We ran DFT (PBE) on orthorhombic ordered SnS<sub>0.8</sub>Se<sub>0.2</sub> in No. 71 (-2% (001) biaxial strain) and found that its maximum first-shell Se–neighbour separation r<sub>max</sub> is 3.002 Å and its lattice strain Δd/d<sub>0</sub> of the (001) planes is 1.474 %.

When Cu3TaSe2S2 in Cmm2 (-1% biaxial strain in the (001) plane) is calculated with DFT (PBEsol), the maximum first-shell Se–neighbour separation r<sub>max</sub> is 2.454 Å and the lattice strain Δd/d<sub>0</sub> of the (001) planes is 0.402 %.